| compound | symmetry | case | method | remark | result |
|---|---|---|---|---|---|
| diamond cubic Si | Fd-3m | S on Si's site next to S on Si's site, charge +1, spin 1/2, about D3d symmetry, nucleus: Si with 4 Si at 2.35 to 2.36 Å, 4.51 Å from the atom with the most spin, mean of 6 alike | PBEsol on HSE06 geometries | probably depends on the cell's size; sensitive to the k-mesh | N↑ − N↓ in the atom's Voronoi cell 0.002 electrons |
| gas-phase reaction Ru(cyclo[CHCHCHCHN])(EtCp) + Si(CH3)(OSiH3)3 → Ru(cyclo[CHCHCHCHN])(CH3) + Si(OSiH3)3(cyclo[C(CH2CH3)CHCHCHCH]) | - | second reactant: a molecular model of a methyl; surface modeled: a low-k organosilicate | transition-state theory with Eckart tunneling on ωB97M-V//ωB97X-D3(BJ) | not checked against measurements | log10(k∞/cm³ molecule⁻¹ s⁻¹) at 100 °C -60.9; log10(k∞/cm³ molecule⁻¹ s⁻¹) at 200 °C -51.7; log10(k∞/cm³ molecule⁻¹ s⁻¹) at 300 °C -45.7; log10(k∞/cm³ molecule⁻¹ s⁻¹) at 400 °C -41.4 |
| SiC | F-43m | B on C's site at the Si core of the 90° Shockley partial, Burgers vector 1/6⟨112⟩, line along ⟨110⟩, glide plane (111), core structure: glide set, with the double-period reconstruction, one defect per 12.3 Å of line | HSE06 on r²SCAN geometries | not checked against measurements | most stable charge state at the dislocation core with the Fermi level at mid-gap 1 e; most stable charge state in the bulk with the Fermi level at mid-gap -1 e; (+1/-1) transition level above the bulk valence band maximum for the defect at the dislocation core 1.48 eV; ε(+1/0) − E_VBM in the bulk 0.13 eV; ε(0/-1) − E_VBM in the bulk 0.67 eV |
| Y-decorated O vacancy (2 Y for 2 adjacent Hf) near the interface of m-HfO2(001) on a-SiO2 | - | 0.2 Å from interface 1, on the monoclinic HfO2 side | DFT (r2SCAN) | one site in one model; the defect moves or rebonds away from this site; the same calculation in HSE06 missed its lab check | CTL (0/-2) relative to the m-HfO2 VBM 4.42 eV |
| beta-gallium sesquioxide | No. 12 | beryllium at the gallium position, on Ga bonded to 4 O at 1.84 Å on average, magnetization 1 μB per cell at charge 0 and 0 μB per cell at charge -1 | HISS + one-dimensional multiphonon theory with HSE06 coupling | such values missed their lab check badly, and real capture can be far faster | electron trapping cross-section at 300 K, direct multiphonon mechanism, trap charge 0 before capture 3.8e-22 cm² |
| monoclinic zirconium(IV) oxide | No. 14 | scandium-scandium pair (Sc(Zr)–Sc(Zr)), charge -1, spin 1/2, about C1 symmetry, nucleus: O with 2 Zr at 2.02 to 2.05 Å and 1 Sc at 2.15 Å, 2.76 Å from the atom with the most spin | PBEsol on HSE06 geometries | this charge is never the stable one | isotropic hyperfine interaction with the oxygen-17 nucleus -2.64 MHz; anisotropic ¹⁷O hyperfine coupling constant b (A∥ = a + 2b) -7.90 MHz; e²qQ/h for ¹⁷O 0.96 MHz; N↑ − N↓ in the atom's Voronoi cell 0.050 electrons |
| NH2 adsorbed on GaN(0001), with H on three in four of the top Ga atoms | - | coverage 0.95 per nm², intact | r²SCAN+rVV10 | not checked against measurements; the slab has an unscreened polarization field; at best metastable, as a reacted form is lower in r2SCAN+rVV10 | ΔE_ads (negative means binding) -1.78 eV |
| Ge dangling bond (backed by three O) with added OH near the interface of nitrided GeO2 on Ge(001) | - | in the amorphous GeO2, 5.1 Å away from interface 1 | DFT (r2SCAN) | one site in one model; shallow levels aren't counted; a lower structure may be missing | q for all EF within the Ge band gap 0.00 e |
| rutile germanium(IV) oxide | - | mercury at the germanium position, total magnetic moment 1 μB for q = +1 and 2 μB for q = 0 | hybrid DFT (HSE06) | - | configuration coordinate displacement ΔQ for the +1/0 transition 1.16 amu^½ Å; max. atomic displacement, +1/0 0.09 Å |
| bare GaAs(110) | - | surface As atom (bonded to 3 Ga, and to Ga of the adsorbate; 0.2 Å below the adsorbate-free surface's top heavy atom; one of 2 alike) beside reacted GaEt3 (split into C4H10Ga (on As) and C2H5 (on Ga)), coverage 0.74 per nm² | HSE06 ΔSCF on r²SCAN+rVV10 geometries | its lab check passed, but had no case like this; other products may be lower | EB(As 3d5/2) − EB(substrate As 3d5/2) -0.02 eV |
| SiHCl3* → SiCl3* + H* on Ru/Si-terminated CsCl-type RuSi(110) with 14.4 Si/nm² preadsorbed | - | slab cell with a surface area of 0.97 nm² | optB88-vdW//rev-vdW-DF2 | the same calculation in rev-vdW-DF2 missed its lab check on clean surfaces' barriers | energy barrier for the surface reaction from the adsorbed initial state 0.79 eV; TS energy vs. gas-phase reactant 0.27 eV |
| clean alpha-Al2O3 (1-102) | - | ordered monolayer of the alcohol C12H26O (R-OH → RO* + H*, R = dodecyl, H* on a surface anion) | BEEF-vdW on rev-vdW-DF2 geometries | not checked against measurements; a small difference, which magnifies errors | reaction energy per additional molecule as coverage goes from 2.74 to 4.11 nm⁻² (negative if favourable) -2.4 eV |